Computed values

[DFT (r2SCAN)] Ag2Zn5 (C2/m): mean Bader charge on silver atoms = -0.36 e, mean Bader charge on zinc atoms = 0.14 e
[DFT (r2SCAN)] CuRhGeS4 (Imma): mean Bader charge on copper atoms = 0.59 e, mean Bader charge on rhodium atoms = 0.64 e, mean Bader charge on germanium atoms = 1.38 e, mean Bader charge on sulfur atoms = -0.65 e
[DFT (r2SCAN)] MnP-type MoAs: mean Bader charge on molybdenum atoms = 0.71 e, mean Bader charge on arsenic atoms = -0.71 e
[r2SCAN+U+rVV10] Cs5FeO4 (P2_1/c): mean Bader charge on cesium atoms = 0.77 e, mean Bader charge on iron atoms = 1.67 e, mean Bader charge on oxygen atoms = -1.38 e
[DFT (r2SCAN)] Au6ZnGa (P-1): mean Bader charge on gold atoms = -0.25 e, mean Bader charge on zinc atoms = 0.67 e, mean Bader charge on gallium atoms = 0.81 e
[DFT (r2SCAN)] CaIr2As2 (P4/nmm): mean Bader charge on calcium atoms = 1.43 e, mean Bader charge on iridium atoms = -0.70 e, mean Bader charge on arsenic atoms = -0.01 e
[DFT (r2SCAN)] Sr2MgZn2Sn2(PO4)4 (P1): mean Bader charge on strontium atoms = 1.72 e, mean Bader charge on magnesium atoms = 1.77 e, mean Bader charge on zinc atoms = 0.97 e, mean Bader charge on tin atoms = 1.19 e, mean Bader charge on phosphorus atoms = 3.86 e, mean Bader charge on oxygen atoms = -1.56 e
[r2SCAN+U+rVV10] NaAg2CrBr6 (R3): mean Bader charge on sodium atoms = 0.87 e, mean Bader charge on silver atoms = 0.53 e, mean Bader charge on chromium atoms = 1.50 e, mean Bader charge on bromine atoms = -0.57 e
[r2SCAN+rVV10] C7H7MnN7O (Cc): mean Bader charge on manganese atoms = 1.56 e, mean Bader charge on carbon atoms = 0.28 e, mean Bader charge on oxygen atoms = -1.21 e, mean Bader charge on nitrogen atoms = -0.42 e, mean Bader charge on hydrogen atoms = 0.09 e
[r2SCAN+rVV10] AgNO2 (Imm2): mean Bader charge on silver atoms = 0.72 e, mean Bader charge on nitrogen atoms = 0.47 e, mean Bader charge on oxygen atoms = -0.59 e
[DFT (r2SCAN)] Y4Ni4Ga (C2/m): mean Bader charge on yttrium atoms = 1.49 e, mean Bader charge on nickel atoms = -1.32 e, mean Bader charge on gallium atoms = -0.67 e
[r2SCAN+U] KCeP4O12 (P2_1/c): mean Bader charge on potassium atoms = 0.88 e, mean Bader charge on cerium atoms = 2.38 e, mean Bader charge on phosphorus atoms = 3.88 e, mean Bader charge on oxygen atoms = -1.56 e